Computed values

amorphous SiO₂ surface bearing 4.1 OH groups per nm², reaction [C2H3O2]* + Ru(EtCp)(dmpd) → dmpd* + [C2H3O2]Ru(EtCp)* (Ru(EtCp)(dmpd) = (2,4-dimethylpentadienyl)(ethylcyclopentadienyl)ruthenium) at a full inhibitor layer of acetic acid (bound by AcOH + OH* → C2H3O2* + H2O; 3.4 per nm²), A = 1.45 nm², P = 10 Pa by transition-state theory on HSE06-D3(BJ)//r2SCAN+rVV10 (remark: not checked against measurements; a higher saddle may lie on the way; crowded by its periodic images; from a constrained structure, not a true saddle; one patch of a glass that a learned potential made; the slab has a lower form; with estimated vibrations) => lg(k/s⁻¹) for the reaction starting from the adsorbed state, 250 °C -16.6
free-standing Hf₀.₅Zr₀.₅O₂ slab (parent phase: monoclinic P21/c, orientation: (011), cation layers: 8), alternating Hf/Zr layers, NH substituted for O at 1 site(s) per 38 Å² cell on each side by HSE06 on r2SCAN+rVV10 geometries (remark: this method missed its lab check; sensitive to the arrangement of H; the k-mesh can miss a band edge) => depth of the bulk valence band maximum below the higher of the two surface vacuum levels 7.03 eV, bulk-referenced IP of the surface with the lower vacuum energy 6.98 eV
interstitial-type H defect near the boundary of non-crystalline HfO₂ on non-crystalline In₂O₃, 0.9 Å from interface 2 in a-HfO₂, bonded to 1 O for q = +1 and to 2 In for q = -1 by HSE06 hybrid DFT (remark: one site in one model) => net spin magnetic moment in charge state +1 0.00 Bohr magnetons, d_min of the H atom (bond to O, q = +1) 1.024 Å, atomic charge of H in the intrinsic atomic orbital basis, charge state +1 0.36 e
dissociation of adsorbed C₂H₂ into adsorbed CHC and H on Ni/Si-terminated NiSi(010) (b < a < c setting) by harmonic transition-state theory on r2SCAN+rVV10//rev-vdW-DF2 (remark: the same calculation in rev-vdW-DF2 missed its lab check on barriers) => lg(k_fwd/s⁻¹) at 200 °C -1.6, lg(k_fwd/s⁻¹) at 300 °C 1.0, lg(k_fwd/s⁻¹) at 400 °C 2.8, lg(k_rev/s⁻¹) at 300 °C, site-normalised, unit coverages 5.5, log10 γ at 300 °C, γ = reaction probability per gas-surface collision 0.0
rutile TiO2, (101) film clamped to the lattice of RhO2, space group P21/c by DD-PBE0 on r2SCAN+rVV10 geometries (remark: not checked against measurements) => theoretical Eg 3.01 eV
wurtzite AlN with Zn on 16.7% of the cation sites and Ti on 16.7% of the cation sites, (0001) film at +2% biaxial strain, one quasi-random Al32Zn8Ti8N48 cell, single domain by DFT-LDA (remark: not checked against measurements) => piezoelectric stress constant e33 2.54 C m⁻², piezoelectric stress constant e31 -0.50 C m⁻², piezoelectric stress constant e15 -0.16 C m⁻², substrate-clamped piezoelectric coefficient (e31,f) -1.93 C m⁻²
wz-Al₀.₇₅Sc₀.₂₅N with a cation-site Y concentration of 16.7%, (0001) thin film under 0% biaxial strain, one quasirandom Al₂₈Sc₁₂Y₈N₄₈ supercell by r2SCAN meta-GGA (remark: not checked against measurements) => lattice constant a 3.354 Å, c-axis lattice parameter 5.079 Å
cleavage of the Ru(CO)₄–PF₃ bond in gas-phase Ru(CO)₄(PF₃) by B2GP-PLYP-D3(BJ)//ωB97X-D3(BJ) (remark: not checked against measurements) => bond dissociation energy D_0 1.58 eV
cobalt disilicide, B step edge (close-packed, triangular microfacet) on the (111) face, CaF2 type, unreconstructed, intact Si-Co-Si terrace layer, step height 1 layer, vicinal plane (110), terrace width 4.3 Å, 3rd lowest-energy edge (PBEsol, midpoint μ), min. CN = 4 at Co, ΔN_Si = −1 per period vs. bulk + terraces, for Si with CN = 8 (r_cut = 2.76 Å) by GGA-PBEsol => atomic shift from the bulk-truncated position perpendicular to the vicinal plane (positive toward the vacuum) -0.12 Å, mean bond-length relaxation (d − d_bulk)/d_bulk -1.8 %
gas-phase dissociative electron attachment e⁻ + WO2(NMe2) → WO2 + NMe2⁻ by PBE0-D3(BJ)//ωB97X-D3(BJ) (remark: not checked against measurements) => thermochemical threshold at 0 K 3.90 eV
amorphous Al2O3 with 7.2 OH per nm², reaction O-H* + BCl3 → O-BCl2* + HCl, 1.11 nm² cell, gas at 10 Pa by transition-state theory on r2SCAN+rVV10 (remark: this method missed its lab check on sticking probabilities; a lower path may exist; includes a surface proton's move; one patch of a glass that a learned potential made; other bonds change too; the saddle may be that of another motion; the slab has a lower form; with estimated vibrations) => Arrhenius activation energy at 250 °C, relative to the adsorbed state 0.63 eV, log10 of the pre-exponential factor for the reaction from the adsorbed state in s⁻¹ at 250 °C 13.4, lg(k/s⁻¹) for the reaction starting from the adsorbed state, 250 °C 7.3
the gas-phase dissociative ionization e⁻ + ZnEtI → ZnEt + I⁺ + 2 e⁻ by r2SCAN-D4//ωB97X-D3(BJ) (remark: not checked against measurements) => thermochemical threshold at 0 K 13.79 eV
Si(001)-(2×1)-H surface with the in-plane lattice strained +1.5% from its unstrained value, reaction H* + H* → H2(g) (recombinative desorption) at neighbouring atoms of two dimers in one row (Si-H and Si-H), surface cell area 2.44 nm² by rev-vdW-DF2//r2SCAN+rVV10 (remark: not checked against measurements) => reaction energy with products at infinite separation 2.22 eV, surface reaction energy excluding product desorption 2.16 eV, desorption energy E_des (gaseous product) 0.07 eV
non-crystalline InGaZnO₄, Ga atom (neighbours O at 1.85, 1.87 and 1.92 Å; H at 1.60 Å; nearest metal Ga at 2.97 Å; 1.6 Å from the defect) at interstitial H (charge -1; as H on metal; nearest metals Ga at 1.6 Å, Zn at 2.0 Å, Ga at 2.8 Å, In at 3.0 Å and Ga at 3.3 Å) by LAK on r2SCAN geometries (remark: such values missed their lab check; a learned potential made the glass; usually not the lowest form at this charge; includes a lasting rearrangement of the glass) => nuclear quadrupole coupling constant C_Q of ⁷¹Ga -17.8 MHz, asymmetry parameter η of the electric field gradient tensor 0.62
gaseous W(O)H2, name: dihydridooxotungsten by PBE0-D3(BJ)//ωB97X-D3(BJ) (remark: not checked against measurements) => vertical ionization potential 9.60 eV, adiabatic ionisation potential (AIP) 8.40 eV, VEA 1.17 eV
amorphous In-Ga oxide (In:Ga = 2:1), O atom (bonded to 1 In and 2 Ga; 2.89 Å from the defect) at interstitial H (charge -1; as H on metal; nearest metals Ga at 1.5 Å, Ga at 2.6 Å, Ga at 2.9 Å, In at 2.9 Å and In at 3.3 Å) by LAK on r2SCAN geometries (remark: such values missed their lab check; a learned potential made the glass; usually not the lowest form at this charge; includes a lasting rearrangement of the glass) => ¹⁷O quadrupole coupling constant (C_Q) 5.67 MHz
SiO₂/GaN (polar faces), N atom (bonded to 4 Ga at 1.90 to 2.01 Å; 5.2 Å from the defect's centre; 0.7 Å into the GaN from the interface at the N face (000-1) of GaN) at an N vacancy (charge -1; 5.9 Å into the GaN from the interface at the N face (000-1) of GaN) in a stack by HSE06 hybrid DFT (remark: one small model of the interface) => IAO partial charge on N in the ground state -0.88 e
the gas-phase dissociative ionization e⁻ + Hf(OMe)4(CO) → Hf(OMe)4 + CO⁺ + 2 e⁻ by B2GP-PLYP-D3(BJ)//ωB97X-D3(BJ) (remark: not checked against measurements) => thermochemical threshold at 0 K 14.14 eV
ZB gallium monoarsenide, complex of a gallium vacancy and a substitutional oxygen impurity at the arsenic site, charge 0, spin 1, about Cs symmetry, nucleus: Ga with 4 As at 2.44 to 2.47 Å, 2.44 Å from the atom with the most spin, mean of 2 alike by r2SCAN on HSE06 geometries => ∫(ρ↑ − ρ↓) dV over the atom's Voronoi cell 0.009 electrons
bulk InP (F-43m) in which 3.7% of the indium sites are occupied by silicon (impurity density 7.3×10²⁰ cm⁻³), non-SOC calculation, ordered array of charge-neutral dopants, undoped r2SCAN+rVV10 cell parameters by LAK on r2SCAN geometries (remark: not checked against measurements) => free-electron density normalized to the dopant density (n/N_dop) 1
bare Ru(0001), ordered monolayer of the carboxylic acid C11H5F17O2 (R-COOH → RCOO* + ½ H2, R = 1H,1H,2H,2H-perfluorodecyl), 3.17 molecules per nm², 2 per cell by rev-vdW-DF2 (remark: not checked against measurements) => grafting energy per molecule from the vapour onto the ungrafted surface (favourable when negative) -1.97 eV, ΔE_rxn per unit area (vs uncoated surface + gas, negative if exothermic) -6.3 eV/nm², bare-substrate work function 5.34 eV
clean monoclinic HfO₂(001) surface, etch step CF4(g) → CF3 (on 1 Hf and 1 O) + F (on 2 Hf) (CF4 breaking its C-F bond), surface unit cell of 1.06 nm² by r2SCAN+rVV10 (remark: not checked against measurements; the surface is metastable, as it has a lower form) => forward activation barrier starting from the adsorbed reactant 1.48 eV, apparent activation barrier relative to the separated reactants 1.09 eV, reverse activation barrier, Ea,rev 4.14 eV, overall barrier height, max(Ej − Ei) for state j after state i 1.48 eV
SiClOH adsorbed on Si-terminated t-MoSi₂(112) by rev-vdW-DF2 => d_min(Si_ads-Si_surf) 2.30 Å, closest Si(ads)–Mo(surf) contact 2.51 Å, oxygen–hydrogen bond length in the adsorbate 0.97 Å, oxygen–silicon bond length in the adsorbate 1.66 Å, silicon–chlorine bond length in the adsorbate 2.11 Å
gas-phase reaction Mn(hfac)2 → Mn(hfac) + hfac, hfac: hexafluoroacetylacetonato by a collision-limit estimate on ωB97M-V//PBE0-D3(BJ) (remark: not checked against measurements) => log10 of an upper bound on the high-pressure rate constant in s⁻¹ at 200 °C -31.4, log10 of an upper bound on the high-pressure rate constant in s⁻¹ at 300 °C -22.2, log10 of an upper bound on the high-pressure rate constant in s⁻¹ at 400 °C -15.7
NH₃ on Al-terminated theta-CuAl₂(001), 1.46 nm² surface supercell by RPBE//rev-vdW-DF2 (remark: not checked against measurements; at best metastable in rev-vdW-DF2; the program warned about an electronic state) => coverage-averaged adsorption energy at 6.8/nm², per adsorbate, negative when stable -0.11 eV
the aqueous cleavage of the Sn-O bond of Sn(OH)3-OSn(OH)3 (a cluster model of SnO2) by OH⁻, 6 further explicit waters, etchant at 1 mol/L, hydrolysis by PBE0-D3(BJ)/SMD//B3LYP-D4 (remark: this method missed its lab check; the change with temperature is unreliable; rough, as its top isn't a saddle; the metal has fewer neighbors than in many solids, so may react far more easily than its film; the metal may hold too few waters; ωB97M-V's barriers on metals are below measured ones; forms with a further bridge, which can be much lower, were left out) => common logarithm of the transition-state theory (TST) rate per bond per second in 1 molar etchant at 80 °C 8.7
C-type yttrium(III) oxide, silver interstitial by r2SCAN meta-GGA (remark: the guest may have taken a host atom's site) => r_min(Ag–O), charge state q = -1 2.25 Å
gas-phase reaction SiH3(OEt) → SiH3(OH) + C2H4 by ωB97M(2)//PBE0-D3(BJ) (remark: not checked against measurements) => one-step activation enthalpy at 298 K 264.3 kJ/mol
Al substituting for Sc at the asymmetric 35.4° grain boundary (1 -4 1)/(-11 -4 5) (Σ27) in L12 Al3Sc, most stable configuration found, antisite areal density 0.94 nm⁻² by r2SCAN meta-GGA (remark: not checked against measurements) => mean segregation energy per antisite atom (segregated state minus substitutional state in bulk Al₃Sc) -1.76 eV
CaNiGe [P4/nmm], r2SCAN structure by LAK => average carrier speed at the Fermi level 4.40 ×10⁵ m/s
amorphous multicomponent oxide with In, Ga and Zn cations in a mole ratio of 4:1:1, O atom (neighbours Zn at 2.00 Å (which has 4 O), In at 2.12 Å (4 O), In at 2.16 Å (5 O), In at 2.32 Å (5 O); 3.01 Å from the defect) at an O vacancy (charge +1; the missing O was bonded to 3 In and 1 Zn; nearest metals In at 2.2 Å, In at 2.3 Å, Zn at 2.6 Å, In at 2.6 Å and Ga at 3.3 Å) by HSE06 on r2SCAN geometries (remark: a learned potential made the glass; it may ionize in a larger cell; this form is never the stable one in HSE06) => spin-up minus spin-down s-electron count in the atomic PAW sphere 0.014 electrons, p-electron spin moment of the atom within its PAW sphere 0.050 electrons
3C-SiC [F-43m], interstitial Co by HSE06 hybrid DFT (remark: a lower state may be missing; less sure for a partly filled d or f shell; a charge may not be stable; this method missed its lab check) => (+2/+1) charge transition level above the VBM 0.24 eV, (+2/+1) charge transition level below the CBM 1.99 eV